compound	symmetry	method	tuned share of exact exchange at short range [%]	spread of the Wannier function that it's tuned on [Å²]
tetragonal ZnGeTeO<sub>6</sub>	P4<sub>2</sub>nm	an optimally tuned hybrid (PBE-based)	26.0	0.80